DFT results

compound	space group	case	method	remark	result
LuNbO4 (lutetium niobate)	Cmmm	-	MACE-MPA-0 (machine-learned potential)	without LO-TO splitting	ω_max(Γ) 755 cm-1
In7Cu2Ag2Au	P2	-	r²SCAN	-	min. Au–1NN distance 2.823 angstrom; distance from Au to its farthest first-shell neighbor 3.645 angstrom
Fe2BiTiO6	R3	pressure: 6 GPa	SCAN	-	density of states within about 0.2 eV of the Fermi energy 0.742 states/eV per atom; spin polarization near E_F -25.39 %; highest spin moment of any atom 3.842 Bohr magnetons
FeCo3Si2O8	Imma	-	PBE+U	-	highest spin moment of any atom 3.740 Bohr magnetons
wurtzite zinc(II) selenide	-	-	LDA	-	elastic constant C33 123.8 GPa; elastic constant C44 20.69 GPa
Co (cobalt)	I4/mmm	-	PET-OMat-S (machine-learned potential)	doubtful: the cell is unstable against strain in DFT	elastic constant C11 159.1 GPa; elastic constant C12 218.3 GPa; elastic constant C13 147.8 GPa; elastic constant C33 268.8 GPa; elastic constant C44 125.8 GPa
ordered AlAs0.5Sb0.5	P-4m2	-	PBE	-	V/N 21.1 Å^3/atom
ordered MgZr0.5Ti0.5O3	P4/mmm	-	PBEsol	-	calculated E_gap 1.08 eV
ordered CdS0.5Se0.5	P3m1	-	PBEsol	without LO-TO splitting	ω_max(Γ) 264 cm-1
KLaNbRuO6	F-43m	+1.5% uniaxial strain along [111]	PBEsol	doubtful	density of states within about 0.2 eV of the Fermi energy 0.360 states/eV per atom; spin polarization near E_F -45.38 %; highest spin moment of any atom 0.627 Bohr magnetons
ZnPb2Se3	I4/mmm	-	rev-vdW-DF2	-	a-axis length 4.281 angstrom; lattice constant c 17.37 angstrom; volumetric mass density 7.476 g/cm3; nearest-neighbor distance averaged over all atoms 2.673 angstrom
ordered ZrGe0.5Si0.5O4	I-4	uniaxial [100] strain of +1.6%	PET-OMat-S (machine-learned potential)	-	strain energy 2.246 meV per atom; tension-positive uniaxial stress 4.383 GPa
ordered Zr0.25Ti0.75O2	P1	+0.5% biaxial strain parallel to (001)	GFN1-xTB (tight binding)	doubtful: it relaxed to a cell whose proportions differ from the given one's by over 8%	electron effective mass m* 2.55 m₀
CdBr2 (cadmium(II) bromide)	-	ultrathin sheet	r²SCAN	-	lowest Γ-point phonon frequency excluding acoustic modes (imaginary reported as negative) 75.29 cm-1
PtTiSiGe	Pmn2_1	uniaxial [100] strain of +1%	PBE	-	V/N 16.2 Å^3/atom
IrCo2Si6	P-3m1	-	LDA	-	density of states within about 0.2 eV of the Fermi energy 0.321 states/eV per atom
Ti2ZrPb3O9	Pm	+1.2% biaxial strain parallel to (001)	PBEsol	-	a-axis length 5.855 angstrom; length of lattice vector b 4.015 angstrom; lattice constant c 8.862 angstrom; volumetric mass density 7.891 g/cm3; nearest-neighbor distance averaged over all atoms 2.021 angstrom; min. O–1NN distance 1.758 angstrom
Hg3Zn5O8	Pm	-	PBE	-	formation energy from the elements -0.91 eV per atom
β-Si3N4	P63/m	-1.5% uniaxial strain along [0001]	PBEsol	-	hole conductivity effective mass (directional harmonic mean) 1.053 m₀; strain energy 3.941 meV per atom; tension-positive uniaxial stress -7.538 GPa
HfMo5N6	C2/m	-	PET-OMAD-S (machine-learned potential)	-	V/N 10.1 Å^3/atom
W2Se3Te	-	sheet	HSE06	-	calculated E_gap 1.92 eV
PtWSe4	P3m1	-	r2SCAN+rVV10	-	V/N 21.7 Å^3/atom
AlFe3B6O15	R3	-	r²SCAN	-	magnetic moment 0.20 μB per atom
Cu3Au-type NiPt3	-	+1% biaxial strain parallel to (001)	PBE	-	density of states within about 0.4 eV of the Fermi energy 1.473 states/eV per atom; highest spin moment of any atom 0.878 Bohr magnetons; strain energy 2.427 meV per atom; average in-plane normal stress (+ tensile, − compressive) 2.581 GPa